| compound | symmetry | theory | remark | energy of mixing from Y3Ag2In and Y3Au2In in the P4/mmm structure [meV/atom] |
|---|---|---|---|---|
| Y3AgAuIn | I4/mmm, #139 | optB86b-vdW | doubtful: it includes the strain energy of another functional's geometry | -3.136 |